Calculated properties

Ti3MoC3N (space group R3m, #160), F_C center (site 1 of 3), 1/12 substitution by DFT-PBEsol => near-Fermi-level density of states (DOS, window half-width ≈ 0.4 eV) 0.356 states/eV per atom